{"formula": "Cu2MnZrTe4", "sg": "Fmm2, no. 42", "xc": "HSE06", "calculated bandgap [eV]": 1.6}
{"formula": "Ru3Ga", "sg": "I4/mmm, no. 139", "xc": "TASK", "calculated bandgap [eV]": 0.0}
{"formula": "Ag2Rh3Zn", "sg": "P4/mmm", "xc": "LAK", "calculated bandgap [eV]": 0.0}
{"formula": "Cu2PbGeCl6", "sg": "R-3, no. 148", "xc": "HSE06", "remark": "doubtful: the cell's symmetry or starting geometry may have kept it from a lower structure", "calculated bandgap [eV]": 3.2}